DFT-HSE06 run on AgK2Sb (Cmcm) finished: theoretical E_gap = 1.7 eV
r2SCAN+D4 run on β-Ag2HgI4 finished: magnetic moment per atom = 0.0 μB/atom
r2SCAN+D4 run on Cl3P (P63) finished: magnetic moment per atom = 0.0 μB/atom
DFT-PBE run on BH8N (F-43m) finished: heat of formation = -0.2 eV/atom
DFT-r2SCAN run on HoNa2Si2 (I4/mmm) (remark: 4f moments left out) finished: magnetic moment per atom = 0.0 μB/atom
DFT-r2SCAN run on Li2O3Pt (C2/m) finished: heat of formation = -1.5 eV/atom
r2SCAN+U run on CaCrNa2O4 (Pmn21) finished: atomic volume = 14 Å3/atom
r2SCAN+rVV10 run on Br5Ga4Na (Cmcm) finished: magnetic moment per atom = 0.0 μB/atom
r2SCAN+rVV10 run on AsH2NaO4 (Cc) finished: magnetic moment per atom = 0.0 μB/atom
DFT-r2SCAN run on O8Pa2Pb3 (I4/mmm) finished: heat of formation = -2.6 eV/atom
DFT-PBE run on EuTiO3 (I4/mcm) finished: mass density = 6.85 g/cc, energy relative to competing phases = -36 meV atom⁻¹, cohesive energy (E_coh) = 6.47 eV/atom, density of states at the Fermi energy = 0.53 per eV per atom; vs expt.: EuTiO3 (perovskite type, Pm-3m): density = 6.952 g/cm³ (X-ray cell volume)
r2SCAN+rVV10 run on I4O10 (P-1) finished: magnetic moment per atom = 0.0 μB/atom
r2SCAN+U run on Li6Mn3O16Sn5 (Pc) (remark: the magnetic order is undecided) finished: largest local moment = 4.12 Bohr magnetons, magnetization = 0.00 T, magnetic energy difference ΔE = E_other − E_FM (lowest-energy other order) = -15 meV per magnetic atom
DFT-PBE run on CeRhZn (Pnma) finished: mass density = 8.74 g/cc, energy relative to competing phases = 6 meV atom⁻¹, cohesive energy (E_coh) = 4.39 eV/atom, density of states at the Fermi energy = 1.41 per eV per atom
DFT-r2SCAN run on Cl2Cu (C2/c) finished: mass density = 3.29 g/cc, energy relative to competing phases = 33 meV atom⁻¹, cohesive energy (E_coh) = 2.88 eV/atom; vs expt.: Cl2Cu (C2/m): density = 3.386 g/cm³, cohesive energy = 2.85 eV per atom (heats of formation)
DFT-r2SCAN run on NbS2Sn (P63/mmc) finished: magnetic moment per atom = 0.0 μB/atom